Crystal  Space group  Method  Bader volume averaged over Sc sites [Å³]  Bader volume averaged over Mg sites [Å³]  Bader volume averaged over Zr sites [Å³]  Bader volume averaged over Al sites [Å³]
ScMgZrAl  F-43m  DFT (r2SCAN)  13.4  7.6  25.2  35.2